Simulation summary

BaCu4S3 (Cmcm) by r²SCAN → average partial charge on barium by Bader partitioning 1.46 e, average partial charge on copper by Bader partitioning 0.40 e, average partial charge on sulfur by Bader partitioning -1.02 e
LaNiZn2Ga (Imm2) by r²SCAN → average partial charge on lanthanum by Bader partitioning 1.52 e, average partial charge on nickel by Bader partitioning -0.69 e, average partial charge on zinc by Bader partitioning -0.29 e, average partial charge on gallium by Bader partitioning -0.25 e
LaPu2N4 (Cmc21) by r²SCAN → average partial charge on lanthanum by Bader partitioning 1.91 e, average partial charge on plutonium by Bader partitioning 2.05 e, average partial charge on nitrogen by Bader partitioning -1.50 e
ScPtGaAl (Cmc21) by r²SCAN → average partial charge on scandium by Bader partitioning 1.60 e, average partial charge on platinum by Bader partitioning -2.84 e, average partial charge on gallium by Bader partitioning -0.31 e, average partial charge on aluminum by Bader partitioning 1.55 e
Cs3ICl6 (Pbam) by r²SCAN+rVV10 → average partial charge on cesium by Bader partitioning 0.87 e, average partial charge on iodine by Bader partitioning 1.09 e, average partial charge on chlorine by Bader partitioning -0.62 e
SrCaZnBi2 (Cmc21) by r²SCAN+rVV10 → average partial charge on strontium by Bader partitioning 1.41 e, average partial charge on calcium by Bader partitioning 1.36 e, average partial charge on zinc by Bader partitioning 0.09 e, average partial charge on bismuth by Bader partitioning -1.43 e
NbCrNi6 (Pmm2) by r²SCAN → average partial charge on niobium by Bader partitioning 1.27 e, average partial charge on chromium by Bader partitioning 0.87 e, average partial charge on nickel by Bader partitioning -0.36 e
LiIn2GaI4 (P2/m) by r²SCAN+rVV10 → average partial charge on lithium by Bader partitioning 0.92 e, average partial charge on indium by Bader partitioning 0.62 e, average partial charge on gallium by Bader partitioning 0.54 e, average partial charge on iodine by Bader partitioning -0.68 e